According to DFT (PBE), ordered Mo0.5W0.5 (Pm-3m, no. 221) (constrained to the NbW lattice) has a mean distance to the closest neighbouring atom of 2.805 angstrom and an average Mo-site bond length (8 nearest neighbors) of 2.805 angstrom.

At the DFT (PBEsol) level, ZnP2O6 (Cc, no. 9) (+1% uniaxial deformation along [010], cell otherwise fixed) shows a mean distance to the closest neighbouring atom of 1.564 angstrom, a shortest P–neighbor distance in the first coordination shell of 1.488 angstrom and a largest P–ligand distance in the first coordination shell of 1.614 angstrom.

According to DFT (PBE), RbTe2O6 (Fd-3m, no. 227) (constrained to the KTe2O6 lattice) has a mean distance to the closest neighbouring atom of 2.132 angstrom and an average Rb-site bond length (6 nearest neighbors) of 3.201 angstrom.

At the DFT (PBEsol) level, ordered Ga0.5Al0.5Sb (P3m1, no. 156) (+1.5% uniaxial deformation along [11-20], cell otherwise fixed) shows a mean distance to the closest neighbouring atom of 2.664 angstrom, a shortest Al–neighbor distance in the first coordination shell of 2.666 angstrom and a largest Al–ligand distance in the first coordination shell of 2.689 angstrom.

At the r2SCAN meta-GGA level, the cesium sulfide Cs2S3 (Cmc21, no. 36) (constrained to the Cs2Se3 lattice) shows a mean distance to the closest neighbouring atom of 2.649 angstrom and an average first-shell bond length around the S site of 2.086 angstrom.

At the DFT (PBE) level, the lanthanum yttrium fluoride LaYF6 (P2/m, no. 10) (remark: doubtful) shows a mean distance to the closest neighbouring atom of 2.311 angstrom, a b of 4.107 angstrom, a lattice parameter c of 7.106 angstrom and an average Y-site bond length (8 nearest neighbors) of 2.341 angstrom.

At the DFT (PBEsol) level, RuCu4Al10 (R-3m) (+2.4% biaxial strain in the (0001) plane, other dimensions held) shows a mean distance to the closest neighbouring atom of 2.513 angstrom, a shortest Cu–neighbor distance in the first coordination shell of 2.500 angstrom and a largest Cu–ligand distance in the first coordination shell of 2.586 angstrom.

According to DFT (PBEsol), CdSe (P3121) (on the lattice of HgSe) has a mean distance to the closest neighbouring atom of 2.649 angstrom and an average Cd-site bond length (2 nearest neighbors) of 2.649 angstrom.

At the DFT (PBE) level, TaSi2CGe2 (P3m1, no. 156) ((0001) in-plane biaxial strain of -4.5%, no out-of-plane cell relaxation) shows a mean distance to the closest neighbouring atom of 2.133 angstrom, a shortest C–neighbor distance in the first coordination shell of 1.899 angstrom and a largest C–ligand distance in the first coordination shell of 2.036 angstrom.

At the DFT (PBE) level, CuAu-ordered Ga0.5Al0.5N ((001) in-plane biaxial strain of +2%, no out-of-plane cell relaxation) shows a mean distance to the closest neighbouring atom of 1.948 angstrom, a shortest N–neighbor distance in the first coordination shell of 1.933 angstrom and a largest N–ligand distance in the first coordination shell of 1.995 angstrom.

At the r2SCAN meta-GGA level, IrCo3Si4 (R3) (+4.5% shear strain between [0001] and [1-100]) shows a mean distance to the closest neighbouring atom of 2.308 angstrom, a shortest Co–neighbor distance in the first coordination shell of 2.275 angstrom and a largest Co–ligand distance in the first coordination shell of 2.835 angstrom.

According to DFT-LDA, ordered GaP0.5As0.5 (P3m1, no. 156) (+1.6% uniaxial deformation along [0001], cell otherwise fixed) has a mean distance to the closest neighbouring atom of 2.386 angstrom, a shortest Ga–neighbor distance in the first coordination shell of 2.368 angstrom and a largest Ga–ligand distance in the first coordination shell of 2.463 angstrom.

According to DFT-LDA, the scandium indium gallium nitride ScIn4GaN6 (P3m1, no. 156) ((0001) in-plane biaxial strain of +1.5%, no out-of-plane cell relaxation) has a mean distance to the closest neighbouring atom of 2.089 angstrom, a shortest In–neighbor distance in the first coordination shell of 2.141 angstrom and a largest In–ligand distance in the first coordination shell of 2.188 angstrom.

At the DFT (PBE) level, wurtzite AlSb (P63mc, no. 186) ([11-20]–[0001] shear strain: +4.5%) shows a mean distance to the closest neighbouring atom of 2.685 angstrom, a shortest Al–neighbor distance in the first coordination shell of 2.685 angstrom and a largest Al–ligand distance in the first coordination shell of 2.708 angstrom.

According to DFT (PBEsol), stannite-type CuZn2GaS4 (+2% uniaxial deformation along [001], cell otherwise fixed) has a mean distance to the closest neighbouring atom of 2.302 angstrom, a shortest Ga–neighbor distance in the first coordination shell of 2.305 angstrom and a largest Ga–ligand distance in the first coordination shell of 2.305 angstrom.

At the DFT (PBEsol) level, the magnesium titanium boride MgTiB4 (Pmmm, no. 47) (constrained to the MgScB4 lattice) shows a mean distance to the closest neighbouring atom of 2.006 angstrom and an average Ti-site bond length (12 nearest neighbors) of 2.490 angstrom.

According to r2SCAN meta-GGA, the calcium indium zirconium oxide CaIn2ZrO6 (R32, no. 155) (constrained to the PbIn2ZrO6 lattice) has a mean distance to the closest neighbouring atom of 2.086 angstrom and an average Ca-site bond length (3 nearest neighbors) of 2.249 angstrom.

At the DFT (PBE) level, the titanium vanadium carbide TiVC2 (R-3m, no. 166) ([1-100]–[0001] shear strain: +2.25%) shows a mean distance to the closest neighbouring atom of 2.085 angstrom, a shortest Ti–neighbor distance in the first coordination shell of 2.124 angstrom and a largest Ti–ligand distance in the first coordination shell of 2.158 angstrom.

According to DFT (PBEsol), ordered Hf0.5Ti0.5O2 (P-4m2, no. 115) (constrained to the HfSnO4 lattice) has a mean distance to the closest neighbouring atom of 1.995 angstrom and an average Ti-site bond length (4 nearest neighbors) of 1.973 angstrom.

According to DFT (PBEsol), In2Ga4P5As (Cm, no. 8) (-3.6% uniaxial deformation along [100], cell otherwise fixed) has a mean distance to the closest neighbouring atom of 2.364 angstrom, a shortest Ga–neighbor distance in the first coordination shell of 2.289 angstrom and a largest Ga–ligand distance in the first coordination shell of 2.396 angstrom.

At the DFT (PBEsol) level, ordered Hg0.25Cd0.75S0.75Te0.25 (Cm, no. 8) (constrained to the HgZn3S3Te lattice) (remark: doubtful: a control may not isolate what it is meant to, or may not be quite as described) shows a mean distance to the closest neighbouring atom of 2.461 angstrom and an average Cd-site bond length (4 nearest neighbors) of 2.524 angstrom.

According to rev-vdW-DF2, ordered Cd0.5Zn0.5S0.5Se0.5 (P-6m2, no. 187) (constrained to the PbZnSSe lattice) has a mean distance to the closest neighbouring atom of 2.428 angstrom and an average Cd-site bond length (3 nearest neighbors) of 2.447 angstrom.

According to DFT-LDA, ordered Ca0.5Ba0.5H2 (P-6m2, no. 187) (constrained to the CaPbH4 lattice) has a mean distance to the closest neighbouring atom of 2.238 angstrom and an average Ba-site bond length (3 nearest neighbors) of 2.217 angstrom.

At the DFT (PBE) level, a freestanding sheet of Sc2Se2Te (in-plane ε_xx = ε_yy = +1.5%) shows a mean distance to the closest neighbouring atom of 2.766 angstrom, a vertical distance between the top and bottom atoms of 6.384 angstrom, a shortest Sc–neighbor distance in the first coordination shell of 2.642 angstrom and a largest Sc–ligand distance in the first coordination shell of 2.910 angstrom.